{"compound": "TiO2:Ga (rutile, 2 Ga_Ti + 1 V_O in 8 f.u.)", "system": "lowest-energy arrangement considered, 0% biaxial epitaxial strain, (001) film, space group Cm, No. 8, ideal rutile axes ordered a ≤ b", "method": "r2SCAN+rVV10", "remark": "not checked against measurements; functionals disagree on whether it's polar; undoped rutile TiO2 comes out much too soft; includes local shifts around the defects", "mean polar displacement Δ_Ti along a [angstrom]": 0.060, "site-averaged Ti polar displacement δb [angstrom]": 0.060, "average c-axis polar displacement of titanium atoms [angstrom]": 0.068, "ionic dipole moment per unit volume from formal charges [μC cm⁻²]": 11.9}
{"compound": "gaseous Cu(acac)(CNMe)", "system": "name: (acetylacetonato)(methyl isocyanide)copper", "method": "ωB97M-V//ωB97X-D3(BJ)", "remark": "not checked against measurements; the double hybrid and the other functionals disagree", "vertical IP [eV]": 7.39, "IP_ad [eV]": 6.89}
{"compound": "m-phase HfO2 (P21/c) containing gadolinium at 3.12% and tantalum at 3.12% of all cations", "system": "relaxed lattice parameters and positions (zero stress), one Hf30GdTaO64 SQS, no configurational averaging", "method": "hybrid DFT (HSE06)", "direction-averaged clamped-strain static permittivity": 17.3, "lowest principal clamped static permittivity ε^S": 14.5, "intermediate principal value of the clamped static dielectric tensor": 17.8, "highest principal component of the static clamped-strain permittivity": 19.7}
{"compound": "clean Mo(110)", "system": "O atom (bonded to C, and to 2 Mo of the surface) of intact adsorbed CF3COOH, areal coverage of 0.89 per square nanometer", "method": "r2SCAN ΔSCF on r2SCAN+rVV10 geometries", "remark": "not checked against measurements", "chemical shift of the oxygen 1s binding energy relative to oxygen bonded to carbon in CF3COOH vapour, corrected by adding the work function of the adsorbate-free surface [eV]": -3.41, "initial-state part of BE(O 1s) + Φ(adsorbate-free surface) − BE(1s of C-bonded O in CF3COOH gas) [eV]": 0.65, "final-state component ΔE_final of the O 1s shift from O bonded to C in CF3COOH gas, after addition of the work function of the surface without adsorbate [eV]": -4.06}